Computed values

formula  case  functional  remark  core-level Pt 4f7/2 binding energy (from the Fermi level, calibrated to one measured line) [eV]  core-level Pt 4f7/2 binding-energy shift (relative to the substrate's own line) [eV]  initial-state part of the Pt 4f7/2 shift (relative to the substrate's own line) [eV]  final-state (screening) part of the Pt 4f7/2 shift (relative to the substrate's own line) [eV]
clean Pt(111) surface  surface Pt atom (bonded to 9 Pt, and to N of the adsorbate; 0.1 Å above the adsorbate-free surface's top heavy atom; one of 3 alike) beside the adsorbed product of the step NH2* → NH* + H* (earlier: NH2 is adsorbed alone), coverage 0.94 × 10¹⁴ cm⁻²  r²SCAN ΔSCF on r²SCAN+rVV10 geometries  the program warned about the relaxation's electronic state; the product may have lower forms  71.44  0.38  0.11  0.27